First-principles data

Formula, Symmetry, System, Method, Remark, Result
monoclinic Ti2S3Se, "Pm, no. 6", -, HSE06, doubtful: it includes the strain energy of another functional's geometry, formation energy per atom -1.42 eV atom⁻¹
orthorhombic Ba2PbV6O18, "C222, no. 21", -, r2SCAN, -, V/N 15.4 Å³/atom
monoclinic LiAgAsCl6, "C2, no. 5", -, PBEsol, "doubtful: the average over energy may be far from the value at the Fermi level itself, and can even change the other way", average DOS within approximately ±0.2 eV of the Fermi level 0.449 states/eV per atom
orthorhombic AgSbSn, "Amm2, no. 38", -, PET-OMat-S (machine-learned potential), doubtful: it relaxed to a cell whose proportions differ from the given one's by over 8%; without LO-TO splitting, highest-frequency Γ mode without LO–TO splitting 97 1/cm
cubic Cs2HgSe, "Fm-3m, no. 225", -, r2SCAN, -, electron effective mass 0.33 mₑ
trigonal SrOs2O6, "P-31m, no. 162", -, r2SCAN, -, V/N 13.9 Å³/atom
Cu2InAlOSe3, P1, -, LDA, -, V/N 19.0 Å³/atom
tetragonal Sr3CaF8, "I4/mmm, no. 139", -, r2SCAN+D3(BJ)-ATM, -, formation energy per atom -4.27 eV atom⁻¹
monoclinic Cu2CdSiSTe2Se, "Cm, no. 8", -, HSE06, -, mass density 5.365 g/cm^3; nearest-neighbor distance averaged over all atoms 2.373 Å; lattice parameter along the a axis 8.278 Å; b-axis lattice constant 8.424 Å; c-axis length 6.955 Å; lattice angle β of the conventional cell 126.0 deg
ScInW2O8, P-3m1, -, LDA, doubtful: it includes the strain energy of another functional's geometry, formation energy per atom -2.48 eV atom⁻¹
orthorhombic Na2PtS2, "Immm, no. 71", -, r2SCAN+SOC, -, V/N 19.9 Å³/atom
monoclinic AcAg2BSe2S2, "C2, no. 5", -, HSE06, -, calculated energy band gap 1.31 eV
cubic ZrMnCoGe, "F-43m, no. 216", in the TiMnCoGe lattice, PBEsol, doubtful: the gap is so narrow that the bands may be crossed or inverted, calculated energy band gap 0.13 eV
orthorhombic Ti3Sn, "Pmmn, no. 59", -, r2SCAN, doubtful, intrinsic resistivity at 300 K 121.3 micro-ohm cm
tetragonal Mg4CuAl, "I422, no. 97", -, HSE06, -, V/N 19.7 Å³/atom
orthorhombic BaO3, "Aea2, no. 41", at a pressure of 7.5 GPa, r2SCAN+D3(BJ), -, V/N 14.8 Å³/atom